Relaxed structures from a DFT study of a Si vacancy near the interface of SiO2 on Si0.75Ge0.25(001) strained to Si

They can include metastable forms and reference structures, such as a clean host or a free molecule. Learned potentials proposed many of the starting structures, and made any amorphous part.

A periodic cell (Ge20H6O69Si112, charge +2), relaxed in r2SCAN:
207
Lattice="10.8886 0 0 0 10.8886 0 0.5327 0.1803 30.2467" pbc="T T T"
O 2.817 8.243 0.161
O 8.333 2.752 0.257
Si 4.415 4.157 0.612
Si 1.657 7.146 0.582
Si 3.945 9.362 0.614
Si 1.286 1.323 0.683
Si 7.255 1.605 0.748
Si 9.153 9.151 0.738
Si 9.451 3.824 0.829
Si 7.462 7.42 0.753
Si 2.825 5.461 1.841
Si 5.59 8.247 1.939
Si 2.834 0.092 1.96
Si 8.33 5.573 1.974
Si 0.104 8.26 1.977
Si 5.691 2.82 2.052
Si 8.303 10.897 2.098
Si 0.06 2.651 2.17
Si 4.219 1.458 3.317
Si 1.509 4.121 3.308
Si 4.21 6.826 3.253
Si 1.482 9.622 3.347
Si 7.004 4.202 3.398
Si 9.706 6.859 3.379
Si 6.86 9.597 3.4
Si 9.62 1.335 3.514
Si 2.887 2.822 4.713
Si 2.88 8.227 4.66
Si 8.303 8.244 4.722
Ge 5.515 0.074 4.782
Si 8.323 2.814 4.791
Ge 0.154 5.464 4.761
Ge 5.543 5.509 4.758
Ge 0.138 10.902 4.861
Ge 1.547 6.884 6.132
Si 4.165 9.563 6.138
Ge 1.527 1.496 6.182
Ge 6.934 1.46 6.167
Si 4.198 4.138 6.163
Si 9.672 4.124 6.187
Ge 6.952 6.899 6.165
Si 9.629 9.535 6.187
Si 2.856 0.054 7.531
Si 8.31 0.054 7.547
Si 8.325 5.488 7.545
Si 11.02 8.211 7.537
Si 5.562 2.812 7.555
Si 0.147 2.85 7.62
Si 2.876 5.509 7.567
Si 5.538 8.255 7.555
Si 9.637 1.447 8.905
Si 4.184 1.452 8.871
Si 6.96 4.138 8.902
Si 4.2 6.88 8.938
Si 9.676 6.86 8.902
Si 1.502 9.568 8.878
Si 6.92 9.614 8.894
Si 1.513 4.232 9.009
Si 8.287 8.191 10.224
Ge 5.545 0.103 10.271
Si 2.882 2.803 10.29
Si 8.331 2.818 10.306
Ge 5.58 5.483 10.301
Si 2.857 8.279 10.313
Ge 11.028 10.923 10.287
Ge 11.03 5.646 10.468
Si 9.509 9.628 11.528
Ge 1.564 1.397 11.691
Ge 6.899 1.495 11.69
Si 4.207 4.135 11.695
Si 9.701 4.114 11.727
Ge 6.983 6.861 11.712
Si 4.216 9.613 11.665
Ge 1.513 7.177 11.999
Si 5.547 8.239 13
Si 8.208 10.843 13.005
Si 11.059 2.732 13.057
Si 8.343 5.445 13.091
Si 2.904 5.496 13.12
Si 2.833 10.838 13.115
Si 5.514 2.814 13.185
Si 1.369 9.11 14.005
Si 9.634 1.273 14.227
Si 1.571 4.055 14.422
Si 4.307 6.873 14.416
Si 6.863 9.518 14.422
Si 4.177 1.377 14.532
Si 6.986 4.136 14.54
Si 9.489 6.605 14.737
Si 10.876 10.55 15.413
Si 8.383 2.606 15.688
Si 2.754 8.11 15.658
Si 8.195 8.181 15.819
Si 3.044 2.917 15.926
Ge 11.097 5.325 15.908
Ge 5.772 5.709 15.891
Ge 5.564 10.893 15.908
O 1.098 0.608 16.187
Si 10.122 3.429 16.988
Si 3.9 9.592 17.044
Si 7.313 1.115 17.143
Si 4.213 4.535 17.111
Si 9.427 9.673 17.062
Si 1.828 6.533 17.161
Si 0.841 1.747 17.338
O 2.323 2.414 17.353
Ge 6.908 7.128 17.559
O 8.42 10.869 17.582
O 3.026 5.536 17.663
H 3.014 10.515 17.799
O 6.85 1.966 18.446
H 9.754 3.785 18.374
O 5.049 3.911 18.353
O 10.029 8.912 18.372
O 1.147 7.194 18.472
Si 5.284 8.56 18.596
O 0.347 1.024 18.693
Si 6.364 3.36 19.12
O 7.591 4.435 19.115
O 9.617 6.378 19.153
Si 10.654 7.641 19.183
Si 8.05 5.978 19.404
O 5.862 9.875 19.394
O 4.7 7.529 19.725
Si 10.981 1.176 20.295
O 5.911 3.076 20.62
O 9.392 1.157 20.672
O 0.762 2.569 20.733
O 11.02 8.123 20.672
Si 5.648 10.405 20.93
O 4.665 0.787 21.033
O 7.792 6.29 20.976
O 0.755 10.741 20.965
O 3.313 3.001 21.195
Si 4.551 7.655 21.351
Si 4.747 2.344 21.476
O 7.085 10.865 21.467
O 1.601 4.954 21.581
Si 10.962 9.429 21.637
Si 1.809 3.332 21.705
O 3.029 7.267 21.716
O 4.967 9.176 21.745
Si 8.622 0.268 21.809
O 9.392 9.736 21.898
O 5.525 6.633 22.119
Si 7.019 6.099 22.406
Si 2.322 6.054 22.531
O 7.003 4.546 22.869
O 5.221 2.534 23.01
O 0.827 9.137 23.022
O 8.697 1.03 23.222
O 1.503 2.77 23.185
O 3.476 5.242 23.323
O 1.32 6.652 23.64
O 7.658 6.985 23.598
Si 6.211 3.513 23.848
H 1.918 3.171 23.956
Si 0.655 8.023 24.18
O 9.994 7.734 24.427
Si 8.101 1.234 24.705
O 7.207 2.583 24.709
O 5.344 4.393 24.893
Si 3.92 5.144 24.866
Si 8.564 7.23 24.921
O 7.217 10.814 25.122
O 2.75 4.238 25.536
O 4.047 6.609 25.526
O 1.317 8.541 25.543
O 9.351 1.459 25.708
O 8.709 5.826 25.733
O 7.964 8.382 25.901
O 5.447 8.864 25.93
H 2.76 10.58 25.991
Si 6.896 9.581 26.132
O 0.762 2.733 26.376
Si 4.546 7.696 26.622
Si 2.119 9.428 26.633
Si 10.16 2.265 26.844
Si 2.038 3.608 26.837
O 9.351 3.63 27.207
Si 8.966 5.21 27.207
O 3.256 8.435 27.269
O 3.114 2.657 27.58
O 5.29 4.193 27.649
O 6.935 10.222 27.634
O 5.405 6.872 27.738
O 1.639 4.824 27.82
O 1.094 9.976 27.77
O 10.181 6.058 27.905
O 5.378 1.489 27.966
O 10.353 1.222 28.082
O 7.61 5.396 28.065
Si 4.57 2.86 28.24
Si 6.024 5.49 28.31
Si 6.167 0.274 28.699
Si 0.58 5.581 28.768
Si 11.032 10.806 28.774
O 9.922 9.797 29.415
O 1.369 6.791 29.509
O 5.118 10.24 29.532
H 7.716 7.355 29.568
O 7.228 0.976 29.699
O 4.43 3.155 29.838
O 10.921 4.521 29.856
O 5.762 5.421 29.925
H 2.344 2.471 29.966
O 0.974 0.387 30.084

A periodic cell (Ge20H6O69Si112, charge +3, net moment 1 μB), relaxed in r2SCAN:
207
Lattice="10.8886 0 0 0 10.8886 0 0.5327 0.1803 30.2467" pbc="T T T"
O 2.812 8.189 0.148
O 8.344 2.696 0.249
Si 1.651 7.09 0.54
Si 4.407 4.104 0.583
Si 3.941 9.312 0.582
Si 1.275 1.256 0.652
Si 7.257 1.553 0.714
Si 7.447 7.351 0.709
Si 9.132 9.085 0.685
Si 9.465 3.772 0.795
Si 2.821 5.406 1.828
Si 2.827 0.031 1.943
Si 8.326 5.516 1.948
Si 0.085 8.195 1.944
Si 5.588 8.187 1.913
Si 5.682 2.758 2.031
Si 0.081 2.603 2.149
Si 8.303 10.831 2.074
Si 4.208 6.769 3.214
Si 4.221 1.388 3.288
Si 1.517 4.064 3.291
Si 1.473 9.538 3.293
Si 7.008 4.138 3.351
Si 9.704 6.796 3.355
Si 6.859 9.536 3.372
Si 9.627 1.277 3.463
Si 2.874 8.159 4.642
Si 2.887 2.744 4.703
Ge 0.156 5.397 4.75
Ge 5.547 5.447 4.721
Si 8.297 8.18 4.71
Si 8.321 2.749 4.765
Ge 0.13 10.805 4.817
Ge 5.517 10.903 4.772
Ge 1.526 1.368 6.117
Ge 6.943 1.401 6.144
Si 4.22 4.068 6.12
Ge 1.554 6.812 6.111
Ge 6.945 6.828 6.128
Si 4.159 9.491 6.107
Si 9.683 4.04 6.157
Si 9.616 9.478 6.169
Si 5.567 2.75 7.549
Si 2.906 5.426 7.537
Si 8.319 5.418 7.507
Si 11.017 8.14 7.514
Si 5.531 8.186 7.523
Si 2.856 10.857 7.53
Si 8.3 10.898 7.548
Si 0.144 2.691 7.555
Si 4.198 1.371 8.856
Si 9.654 1.359 8.936
Si 1.565 4.022 8.855
Si 6.977 4.077 8.885
Si 4.219 6.815 8.921
Si 9.665 6.779 8.853
Si 1.484 9.49 8.867
Si 6.899 9.547 8.856
Ge 11.056 5.366 10.203
Si 8.278 8.175 10.157
Si 2.912 2.71 10.294
Si 8.326 2.77 10.319
Ge 5.618 5.426 10.309
Si 2.829 8.176 10.288
Ge 11.012 10.814 10.314
Ge 5.525 10.91 10.285
Si 9.579 9.404 11.628
Ge 1.546 1.331 11.682
Ge 6.91 1.429 11.694
Si 4.261 4.058 11.699
Si 9.723 4.106 11.7
Ge 1.483 6.744 11.672
Ge 7.04 6.851 11.686
Si 4.146 9.546 11.671
Si 11.06 2.696 13.048
Si 10.647 7.775 12.984
Si 5.537 8.201 12.973
Si 8.26 10.829 12.96
Si 2.925 5.41 13.069
Si 8.69 5.747 13.075
Si 5.649 2.854 13.185
Si 2.784 10.795 13.156
Si 9.613 1.288 14.259
Si 1.224 9.225 14.282
Si 6.858 9.547 14.339
Si 1.58 4.025 14.406
Si 4.259 6.874 14.376
Si 4.212 1.402 14.524
Si 7.197 4.321 14.474
Si 10.87 10.7 15.58
Si 8.423 2.701 15.704
Si 2.759 8.142 15.676
Ge 5.794 5.737 15.832
Ge 11.135 5.323 15.872
Si 3.076 2.939 15.991
Ge 5.617 10.914 15.952
Si 7.963 8.474 16.056
O 1.1 0.816 16.244
Si 3.921 9.619 17.047
Si 10.138 3.537 17.057
Si 4.24 4.605 17.115
Si 7.329 1.237 17.178
Si 1.833 6.583 17.153
Si 9.425 9.85 17.204
O 2.374 2.508 17.447
Si 0.867 1.883 17.455
O 3.06 5.621 17.648
Ge 6.844 7.137 17.591
O 8.453 0.178 17.739
H 3.026 10.564 17.766
O 6.765 2.072 18.439
H 9.69 3.91 18.411
O 5.037 4.061 18.411
O 1.104 7.237 18.441
O 9.997 8.995 18.464
Si 5.221 8.567 18.651
O 0.383 1.062 18.754
Si 6.33 3.452 19.161
O 7.578 4.5 19.163
O 9.593 6.446 19.183
Si 10.646 7.694 19.211
Si 8.035 6.04 19.444
O 5.848 9.865 19.432
O 4.622 7.555 19.777
Si 10.979 1.194 20.354
O 9.387 1.15 20.697
O 5.878 3.127 20.651
O 11.064 8.141 20.695
O 0.727 2.601 20.787
O 4.675 0.807 21.045
O 7.767 6.355 21.009
Si 5.642 10.412 20.964
O 0.763 10.766 21.027
O 3.288 2.997 21.228
Si 4.516 7.681 21.407
Si 4.731 2.361 21.5
O 7.087 10.851 21.491
O 1.592 4.974 21.599
Si 1.792 3.353 21.744
Si 10.979 9.436 21.676
Si 8.623 0.253 21.83
O 2.999 7.301 21.789
O 4.95 9.197 21.793
O 9.402 9.726 21.921
O 5.495 6.645 22.15
Si 6.992 6.119 22.431
Si 2.306 6.059 22.566
O 6.998 4.56 22.878
O 5.215 2.541 23.032
O 0.831 9.128 23.064
O 8.697 1.018 23.24
O 1.485 2.803 23.228
O 3.47 5.233 23.331
O 7.628 6.998 23.627
O 1.307 6.63 23.693
Si 6.216 3.518 23.858
H 1.94 3.182 23.987
Si 0.645 8.007 24.213
O 9.982 7.722 24.444
Si 8.08 1.216 24.712
O 7.209 2.58 24.718
O 5.354 4.401 24.907
Si 3.915 5.122 24.87
Si 8.553 7.22 24.934
O 7.184 10.797 25.114
O 2.758 4.182 25.521
O 4.009 6.579 25.552
O 1.298 8.518 25.585
O 9.319 1.41 25.736
O 8.693 5.804 25.732
O 7.964 8.368 25.923
O 5.439 8.826 25.915
H 2.76 10.56 25.988
Si 6.881 9.556 26.116
O 0.749 2.681 26.357
Si 4.537 7.67 26.625
Si 2.125 9.412 26.643
Si 10.149 2.228 26.841
Si 2.024 3.558 26.808
O 9.353 3.601 27.207
Si 8.95 5.176 27.196
O 3.264 8.428 27.289
O 3.089 2.61 27.572
O 5.257 4.162 27.643
O 6.921 10.188 27.622
O 5.401 6.846 27.741
O 1.62 4.784 27.779
O 1.119 9.97 27.796
O 10.156 6.029 27.91
O 5.365 1.46 27.953
O 10.35 1.202 28.098
O 7.593 5.34 28.059
Si 4.545 2.823 28.22
Si 6.009 5.453 28.293
Si 6.151 0.241 28.672
Si 0.572 5.537 28.731
Si 11.012 10.771 28.769
O 9.894 9.737 29.37
O 1.374 6.743 29.47
H 7.694 7.288 29.526
O 5.105 10.209 29.514
O 7.22 0.933 29.676
O 4.4 3.109 29.824
O 10.935 4.474 29.834
H 2.327 2.356 29.888
O 5.753 5.375 29.915
O 0.898 0.319 30.133

A periodic cell (Ge20H6O69Si112, charge -2, net moment 2 μB), relaxed in r2SCAN:
207
Lattice="10.8886 0 0 0 10.8886 0 0.5327 0.1803 30.2467" pbc="T T T"
O 2.819 8.201 0.143
O 8.333 2.712 0.243
Si 4.41 4.122 0.645
Si 1.661 7.105 0.598
Si 3.94 9.323 0.632
Si 1.288 1.293 0.716
Si 7.253 1.571 0.768
Si 9.445 3.784 0.84
Si 7.46 7.388 0.764
Si 9.15 9.113 0.752
Si 2.817 5.42 1.851
Si 5.586 8.211 1.947
Si 2.83 0.045 1.973
Si 8.33 5.532 1.97
Si 0.102 8.207 1.969
Si 5.69 2.777 2.06
Si 8.295 10.857 2.1
Si 0.049 2.614 2.183
Si 4.221 1.409 3.332
Si 1.507 4.076 3.328
Si 4.21 6.782 3.266
Si 1.475 9.557 3.347
Si 7.01 4.16 3.403
Si 9.708 6.813 3.385
Si 6.857 9.558 3.418
Si 9.617 1.284 3.528
Si 2.884 2.765 4.721
Si 2.874 8.177 4.661
Si 8.303 8.195 4.723
Ge 5.515 0.031 4.803
Si 8.319 2.766 4.79
Ge 0.149 5.418 4.774
Ge 5.545 5.455 4.752
Ge 0.13 10.824 4.847
Ge 1.547 6.841 6.149
Si 4.155 9.505 6.149
Ge 1.527 1.396 6.16
Ge 6.939 1.425 6.19
Si 4.205 4.084 6.166
Si 9.671 4.064 6.195
Ge 6.952 6.849 6.161
Si 9.615 9.487 6.206
Si 8.312 5.437 7.537
Si 5.541 8.203 7.541
Si 11.009 8.161 7.547
Si 2.85 10.877 7.549
Si 0.137 2.723 7.571
Si 5.558 2.768 7.572
Si 2.893 5.451 7.556
Si 8.301 10.906 7.563
Si 4.194 1.385 8.892
Si 9.648 1.383 8.949
Si 1.541 4.059 8.895
Si 6.959 4.095 8.928
Si 4.218 6.836 8.941
Si 9.659 6.797 8.899
Si 1.481 9.521 8.91
Si 6.909 9.557 8.897
Si 8.283 8.188 10.21
Si 2.898 2.736 10.303
Si 8.325 2.779 10.331
Ge 11.036 5.392 10.258
Ge 5.603 5.462 10.334
Si 2.842 8.194 10.302
Ge 5.527 10.922 10.304
Ge 10.99 10.851 10.33
Ge 1.537 1.364 11.71
Ge 6.912 1.433 11.729
Si 4.239 4.078 11.724
Si 9.666 4.136 11.742
Ge 1.467 6.814 11.702
Ge 7.047 6.838 11.74
Si 9.611 9.424 11.67
Si 4.156 9.565 11.708
Si 5.577 8.239 13.005
Si 8.241 10.807 12.991
Si 11.043 2.745 13.057
Si 2.888 5.436 13.076
Si 10.637 7.799 13.061
Si 5.622 2.858 13.198
Si 8.689 5.769 13.184
Si 2.789 10.829 13.174
Si 1.243 9.256 14.244
Si 9.614 1.295 14.252
Si 7.171 4.3 14.444
Si 4.257 6.895 14.37
Si 4.193 1.433 14.511
Si 1.489 4.125 14.455
Si 6.932 9.485 14.457
Si 10.866 10.691 15.559
Si 8.407 2.692 15.699
Si 2.726 8.123 15.675
Ge 10.917 5.527 15.784
Ge 5.795 5.745 15.82
Si 8.354 8.111 15.781
Si 3.027 2.982 15.922
Ge 5.578 10.914 15.889
O 1.088 0.783 16.282
Si 10.155 3.601 16.981
Si 3.916 9.597 17.037
Si 7.311 1.176 17.123
Si 4.222 4.607 17.057
Si 1.775 6.496 17.103
Si 9.371 9.726 17.072
Si 0.839 1.936 17.395
O 2.355 2.54 17.41
Ge 6.924 7.22 17.483
O 3.056 5.607 17.659
O 8.375 10.925 17.653
H 3.024 10.522 17.792
O 5.023 3.979 18.34
O 6.812 2.011 18.449
H 9.708 3.864 18.37
O 1.115 7.194 18.443
O 9.995 8.983 18.421
Si 5.297 8.559 18.574
O 0.384 1.168 18.762
Si 6.333 3.415 19.081
O 7.557 4.484 19.147
Si 10.634 7.671 19.133
O 9.583 6.424 19.189
Si 7.994 6.053 19.339
O 5.881 9.862 19.435
O 4.709 7.556 19.764
Si 10.94 1.227 20.324
O 5.859 3.126 20.597
O 11.039 8.131 20.649
O 9.345 1.175 20.69
O 0.668 2.6 20.895
Si 5.623 10.421 20.925
O 4.638 0.809 21.022
O 7.734 6.35 20.951
O 0.704 10.78 20.994
O 3.263 3.002 21.228
Si 4.722 2.369 21.44
Si 4.551 7.696 21.363
O 7.033 10.904 21.537
O 1.582 4.979 21.63
Si 10.925 9.43 21.591
Si 8.591 0.257 21.799
Si 1.78 3.356 21.771
O 3.029 7.297 21.757
O 4.931 9.221 21.787
O 9.344 9.714 21.857
O 5.509 6.696 22.2
Si 7.011 6.137 22.377
Si 2.321 6.083 22.548
O 6.992 4.58 22.861
O 5.204 2.557 22.985
O 0.766 9.153 23.005
O 8.725 0.975 23.243
O 1.532 2.838 23.285
O 3.467 5.254 23.344
O 7.703 6.985 23.586
O 1.327 6.68 23.673
Si 6.207 3.524 23.81
H 2.004 3.253 24.013
Si 0.657 8.059 24.176
O 10.016 7.747 24.514
Si 8.091 1.222 24.694
O 7.208 2.579 24.661
O 5.348 4.381 24.891
Si 3.926 5.133 24.874
Si 8.567 7.228 24.926
O 7.19 10.818 25.137
O 2.761 4.22 25.549
O 1.366 8.618 25.502
O 4.047 6.59 25.553
O 9.328 1.454 25.717
O 8.7 5.823 25.743
O 7.941 8.376 25.898
O 5.429 8.854 25.949
Si 6.879 9.577 26.142
H 2.823 10.605 26.078
O 0.759 2.706 26.382
Si 4.542 7.678 26.647
Si 2.137 9.443 26.655
Si 2.035 3.584 26.843
Si 10.153 2.246 26.851
O 9.35 3.619 27.197
Si 8.962 5.199 27.214
O 3.244 8.413 27.284
O 3.112 2.633 27.579
O 5.281 4.172 27.648
O 6.926 10.207 27.641
O 1.625 4.803 27.81
O 5.406 6.852 27.753
O 1.08 9.968 27.764
O 10.179 6.039 27.909
O 5.368 1.463 27.967
O 10.339 1.196 28.077
O 7.6 5.366 28.06
Si 4.566 2.837 28.254
Si 6.017 5.462 28.331
Si 6.154 0.251 28.721
Si 0.574 5.549 28.785
Si 11.021 10.786 28.792
O 9.918 9.77 29.414
O 1.375 6.753 29.503
O 5.104 10.207 29.529
H 7.712 7.338 29.573
O 7.223 0.958 29.695
O 4.428 3.134 29.838
O 10.907 4.468 29.837
O 5.758 5.383 29.933
H 2.351 2.433 29.991
O 0.976 0.377 30.074

A periodic cell (Ge20H6O69Si112, charge +2), relaxed in r2SCAN:
207
Lattice="10.8886 0 0 0 10.8886 0 0.5327 0.1803 30.2467" pbc="T T T"
O 2.844 8.212 0.156
O 8.36 2.728 0.257
Si 4.444 4.131 0.614
Si 1.687 7.114 0.577
Si 3.966 9.336 0.615
Si 1.312 1.293 0.69
Si 7.283 1.58 0.747
Si 7.492 7.384 0.749
Si 9.175 9.116 0.731
Si 9.479 3.796 0.83
Si 2.852 5.429 1.834
Si 5.618 8.215 1.926
Si 2.858 0.056 1.964
Si 5.718 2.785 2.047
Si 8.361 5.539 1.975
Si 0.128 8.219 1.961
Si 8.329 10.864 2.085
Si 0.091 2.624 2.171
Si 4.243 6.789 3.238
Si 4.254 1.417 3.312
Si 1.549 4.083 3.305
Si 1.508 9.564 3.329
Si 7.035 4.162 3.388
Si 9.748 6.82 3.377
Si 6.891 9.562 3.391
Si 9.653 1.291 3.5
Si 2.913 8.184 4.642
Si 2.921 2.773 4.706
Ge 5.572 5.463 4.733
Si 8.337 8.207 4.702
Ge 5.553 0.037 4.779
Si 8.355 2.768 4.774
Ge 0.197 5.42 4.759
Ge 0.161 10.833 4.83
Ge 1.558 1.404 6.131
Si 4.241 4.09 6.148
Ge 1.602 6.838 6.127
Ge 6.987 6.853 6.126
Si 4.197 9.511 6.122
Ge 6.975 1.422 6.167
Si 9.711 4.068 6.165
Si 9.652 9.494 6.181
Si 5.6 2.773 7.549
Si 8.35 5.443 7.501
Si 0.158 8.155 7.506
Si 5.591 8.21 7.509
Si 2.889 10.884 7.513
Si 0.179 2.732 7.553
Si 2.943 5.455 7.553
Si 8.339 10.905 7.554
Si 4.223 1.394 8.851
Si 9.68 1.396 8.922
Si 1.566 4.08 8.881
Si 7.014 4.102 8.892
Si 4.301 6.839 8.927
Si 9.697 6.799 8.859
Si 1.516 9.511 8.853
Si 6.946 9.549 8.881
Ge 11.042 5.406 10.248
Si 2.906 8.215 10.232
Si 8.33 8.165 10.193
Si 2.937 2.755 10.258
Si 8.349 2.785 10.309
Ge 5.696 5.453 10.341
Ge 5.56 10.931 10.258
Ge 11.062 10.858 10.275
Ge 1.586 1.368 11.646
Ge 1.55 6.796 11.635
Si 9.586 9.5 11.604
Si 4.195 9.569 11.649
Ge 6.914 1.457 11.681
Si 4.276 4.091 11.681
Si 9.727 4.094 11.731
Ge 7.156 6.841 11.795
Si 10.99 8.162 12.886
Si 11.08 2.682 13.017
Si 2.936 5.432 13.04
Si 5.573 8.214 12.956
Si 8.25 10.87 12.953
Si 2.886 10.901 13.106
Si 5.6 2.836 13.162
Si 8.634 5.505 13.294
Si 9.593 1.327 14.249
Si 4.261 6.908 14.34
Si 1.373 9.47 14.29
Si 6.844 9.588 14.323
Si 1.538 4.067 14.351
Si 4.204 1.443 14.514
Si 7.046 4.226 14.515
Ge 10.837 5.488 15.466
Si 2.786 8.206 15.624
Si 10.855 10.786 15.593
Si 8.366 2.694 15.704
Ge 5.732 5.765 15.834
Si 3.011 2.98 15.946
Ge 5.59 10.934 15.943
Si 7.971 8.496 16.008
O 1.019 0.951 16.278
Si 10.077 3.718 16.91
Si 1.65 6.635 16.926
Si 4.118 4.662 17.059
Si 3.91 9.636 17.067
Si 7.272 1.266 17.179
Si 9.377 9.902 17.188
Si 0.78 2.066 17.438
O 2.314 2.626 17.435
O 2.823 5.613 17.449
Ge 6.825 7.178 17.546
H 2.991 10.591 17.744
O 8.39 0.206 17.754
H 9.628 4.183 18.234
O 0.945 7.238 18.251
O 6.635 2.138 18.388
O 4.894 4.158 18.395
O 9.917 9.047 18.463
O 11.137 1.281 18.741
Si 5.227 8.595 18.659
Si 6.199 3.519 19.115
O 7.468 4.544 19.129
Si 10.574 7.718 19.14
O 9.515 6.482 19.18
Si 7.956 6.074 19.421
O 5.863 9.881 19.452
O 4.657 7.561 19.787
Si 10.889 1.274 20.348
O 5.763 3.192 20.609
O 11.092 8.16 20.598
O 9.304 1.195 20.714
O 0.634 2.644 20.88
O 0.694 10.806 20.919
O 4.642 0.834 21.012
O 7.704 6.378 20.991
Si 5.611 10.44 20.973
O 3.205 2.981 21.278
Si 4.507 7.701 21.414
Si 4.673 2.383 21.49
O 1.552 4.999 21.645
Si 10.951 9.456 21.573
O 7.035 10.881 21.555
Si 8.591 0.245 21.836
Si 1.727 3.378 21.813
O 2.989 7.302 21.766
O 4.895 9.233 21.789
O 9.364 9.709 21.809
O 5.484 6.702 22.207
Si 6.98 6.144 22.439
Si 2.292 6.09 22.586
O 6.972 4.579 22.859
O 5.206 2.546 23.006
O 0.802 9.171 22.967
O 8.743 0.939 23.275
O 1.432 2.854 23.307
O 3.452 5.259 23.35
O 7.668 7 23.621
O 1.308 6.706 23.698
Si 6.208 3.519 23.836
H 1.897 3.238 24.058
Si 0.647 8.103 24.172
O 9.988 7.822 24.446
Si 8.099 1.216 24.726
O 7.226 2.579 24.659
O 5.344 4.385 24.896
Si 3.918 5.134 24.885
Si 8.58 7.255 24.938
O 7.186 10.82 25.15
O 2.756 4.211 25.546
O 1.337 8.675 25.497
O 4.045 6.593 25.553
O 9.329 1.453 25.749
O 8.763 5.845 25.73
O 7.952 8.38 25.926
O 5.434 8.857 25.949
H 2.841 10.632 26.067
Si 6.882 9.575 26.153
O 0.766 2.706 26.396
Si 4.534 7.688 26.644
Si 2.145 9.478 26.643
Si 2.043 3.582 26.849
Si 10.158 2.26 26.869
O 9.362 3.638 27.212
Si 8.983 5.219 27.207
O 3.234 8.427 27.271
O 3.124 2.637 27.589
O 5.291 4.188 27.648
O 6.939 10.202 27.655
O 1.646 4.808 27.816
O 5.389 6.87 27.766
O 1.106 10.006 27.772
O 10.191 6.056 27.928
O 5.398 1.482 27.961
O 7.609 5.405 28.033
O 10.344 1.226 28.115
Si 4.584 2.848 28.241
Si 6.028 5.484 28.311
Si 6.174 0.266 28.707
Si 0.596 5.564 28.773
Si 11.033 10.805 28.789
O 9.935 9.771 29.408
O 1.397 6.77 29.502
O 5.117 10.24 29.536
H 7.751 7.311 29.564
O 7.244 0.961 29.699
O 4.451 3.135 29.839
O 10.948 4.496 29.857
O 5.794 5.395 29.928
H 2.375 2.425 29.96
O 0.967 0.369 30.109
